Computed values

Compound  Space group  Case  Functional  Remark  Theoretical band gap [eV]  measured
ordered Mg<sub>0.5</sub>Zn<sub>0.5</sub>O  R-3m, #166  (11-20) slab, 6.0 Å thick  PBEsol  -  0.90  Mg0.5Zn0.5O (alloy): band gap = 4.5 eV (film)
pyrite-type CdS2  Pa-3  (001) surface, 12.6 Å film  HSE06@PBE  doubtful: the k-points may have missed a band edge, or a crossing of bands  2.25  -
ordered Cd<sub>0.5</sub>Zn<sub>0.5</sub>S  P3m1, #156  (11-20) slab, 3.9 Å thick  PBE0@PBE  -  4.48  -
Cu<sub>3</sub>Co  R-3m, #166  -  PBEsol  -  0.00  -